First-principles data

Calculations on BeGeN2 (I-42d, No. 122) (+2.4% biaxial strain in the (001) plane, other dimensions held) with HSE06+BSE yield a real part of the complex refractive index at 589 nm with excitonic effects of 2.359. Calculations on ordered Mg0.5Zn0.5Te (P-4m2, No. 115) (+1.5% biaxial strain in the (100) plane, other dimensions held) with r2SCAN yield an energy relative to the unstrained structure of 4.235 meV per atom and a mean in-plane stress (negative in compression) of 1.457 GPa. With LDA, we obtain for MnPtO4 (I4_1md, No. 109) (remark: not the ground state) a net magnetic moment μ of 0.44 μ_B/atom. With PBEsol, we obtain for SrAg2Ga2 (I4/mmm) a density of states within about 0.2 eV of the Fermi energy of 0.505 states/eV per atom, an arithmetic mean of the Voigt and Reuss shear moduli of 18.74 GPa, an aggregate Young's modulus Y (VRH) of 51.21 GPa, an elastic stiffness coefficient c11 of 106.8 GPa, an elastic stiffness coefficient c12 of 19.47 GPa and an elastic stiffness coefficient c13 of 62.93 GPa. With r2SCAN, we obtain for La2Rh2Sb (Immm) a density of states within about 0.2 eV of the Fermi energy of 0.471 states/eV per atom, an orientationally averaged unscreened plasma frequency of 3.222 eV and a directionally averaged resistivity–mean free path product of 22.70 10⁻¹⁶ Ω m². With mBEEF, we obtain for CuGeNO (Pmc2_1, No. 26) a cell volume per atom of 13.4 Å^3/atom. In the lab, unstrained SiC (phase not stated) shows a band gap of 3.26 eV. Calculations on SiC (Imm2) (+0.8% biaxial strain in the (100) plane) with evGW0@r2SCAN yield a theoretical band gap of 1.19 eV. With LDA, we obtain for La6MoO12 (R-3) (+1.5% biaxial strain in the (10-10) plane) a theoretical smallest direct gap of 2.501 eV. Calculations on Cu2ZnSiSe2Te2 (Fmm2, No. 42) (+1% uniaxial strain along [001]) with r2SCAN yield an energy relative to the unstrained structure of 0.373 meV per atom and a σ (uniaxial, tension positive) of 0.506 GPa. With HSEsol, we obtain for Fe3GaN (Pm-3m) (remark: doubtful) a theoretical smallest direct gap of 0.709 eV. Calculations on VCo3Ga4 (P4/mmm, No. 123) with HSE06 yield a lowest ω_opt(Γ) (< 0 if imaginary) of 95.34 cm⁻¹. With PBEsol, we obtain for B2Ga2Al3Sb7 (R3m, No. 160) an elastic stiffness coefficient c44 of 30.32 GPa, a Hill-averaged Poisson ratio of 0.267, a H_V (empirical estimate) of 5.017 GPa, an aggregate compressional wave velocity V_P of 4.548 km s⁻¹, a polycrystalline shear wave velocity of 2.565 km s⁻¹ and a θ_D from the mean sound velocity of 287.9 K. Calculations on ordered Sn0.5Ge0.5P (I-42d, No. 122) with PET-OMAD-S (machine-learned potential) yield a cell volume per atom of 22.0 Å^3/atom. With optB86b-vdW, we obtain for stannite-type Ag2ZnSnS4 (+1% biaxial strain in the (001) plane) an energy relative to the unstrained structure of 0.650 meV per atom and a mean in-plane stress (negative in compression) of 0.498 GPa. With r2SCAN+D3(BJ)-ATM, we obtain for Zr2TiS3H3I3 (Cm, No. 8) a theoretical smallest direct gap of 1.606 eV. With PBEsol, we obtain for Ga3BN3As (P3m1, No. 156) a ΔH_f of -0.42 eV atom⁻¹. With EAM (force field), we obtain for W5Ag (Cmmm, No. 65) (-1% biaxial strain in the (001) plane) a lowest ω_opt(Γ) (< 0 if imaginary) of 115.1 cm⁻¹. With GFN1-xTB (tight binding), we obtain for ZrS (P4/nmm, No. 129) a density of states within about 0.2 eV of the Fermi energy of 3.760 states/eV per atom and an average Fermi velocity of 0.789 10⁵ m/s. Calculations on V2Ir3Al (P4/mmm, No. 123) with PBEsol yield a cell volume per atom of 13.5 Å^3/atom. With LDA, we obtain for MoOBr2I2 (C2/m, No. 12) (+0.75% biaxial strain in the (001) plane) a lowest ω_opt(Γ) (< 0 if imaginary) of 41.88 cm⁻¹. With HSE06, we obtain for Hf3Pt3Ge2C (I-4m2) (on the lattice of Ti3Pt3Ge2C) a theoretical band gap of 0.87 eV. Calculations on Mg2Zn2S3Te (Amm2, No. 38) with r2SCAN+D3(BJ) (remark: without LO-TO splitting) yield a maximum zone-center phonon frequency (no LO-TO splitting) of 396 cm⁻¹. With PBEsol, we obtain for ordered Ge3.5Si2.5C (R3m, No. 160) a lowest ω_opt(Γ) (< 0 if imaginary) of 42.50 cm⁻¹. With AFQMC, we obtain for B5N4P (I-4, No. 82) a cohesive energy of the solid of 6.128 eV atom⁻¹.